First-principles data

Task: estimate the r2SCAN on r2SCAN+rVV10 geometries result for a C atom (in a molecule with no bond to the surface; bonded to H, O and C) of intact adsorbed benzaldehyde on am-SiO2 with a surface OH concentration of 4.1 per nm² (adsorbate coverage of 0.69 per nm²) (remark: one small patch, and a learned potential made the glass; the surface is metastable, as it has a lower form; at best metastable, as a reacted form is lower).
Answer: ground-state QTAIM charge of C 0.90 e, Bader charge of C with the core hole (hole charge included) -0.21 e and change in adsorbate Bader electron population from the ground state to the core-hole state (overestimates electron transfer) 0.09